At the GGA-PBEsol level, Ca4CCl4 (I4/mmm, no. 139) shows a mean electron effective mass of 0.37 m_e. According to r²SCAN, BiNbO4 (P-4m2) (remark: doubtful) has a mean electron effective mass of 0.76 m_e. According to GGA-PBE, LiPdO6Cl (P312, no. 149) has a mean electron effective mass of 1.57 m_e. According to GGA-PBEsol, TaVO5 (Cm, no. 8) (remark: doubtful) has a mean electron effective mass of 2.68 m_e. According to rev-vdW-DF2, MgSn3O4 (P4mm) has a mean electron effective mass of 0.49 m_e. At the GGA-PBE level, Ca2ScVO6 (I4/m, no. 87) (-2% biaxial strain in the (001) plane) shows a mean electron effective mass of 1.05 m_e. According to GGA-PBE, SrPbTi2O6 (Pmm2, no. 25) (remark: doubtful) has a mean electron effective mass of 0.67 m_e. According to r²SCAN, spinel CdAl2O4 has a mean electron effective mass of 0.33 m_e. According to GGA-PBE, BaPbZr2O6 (Amm2, no. 38) (at 6 GPa) has a mean electron effective mass of 0.61 m_e. At the LDA level, Sb2Se3 (Pnma, no. 62) (-0.75% uniaxial strain along [010]) (remark: doubtful: the k-points may have missed a band edge, or a crossing of bands) shows a mean electron effective mass of 0.20 m_e. In experiments on unstrained Sb2Se3 (Pnma), the electron mass is 2.2 m_e. At the WC level, ZrSiO4 (Pnc2, no. 30) (on the lattice of ZrTiO4) shows a mean electron effective mass of 1.14 m_e. At the LDA level, Lu3InGaN5 (R3m, no. 160) shows a mean electron effective mass of 0.38 m_e.